Calculations on an O vacancy near the interface of amorphous HfO2 on amorphous In2O3 (1.7 Å into the amorphous HfO2 from interface 2, at a site bonded to 3 Hf + 1 In) with TASK (remark: one site in one model; shallow levels aren't counted; a nearby site is lower; a lower state of another sort isn't counted; a lower structure may be missing) yield a most stable charge state over the full E$_{F}$ range of the a-In$_{2}$O$_{3}$ bandgap of 2 e.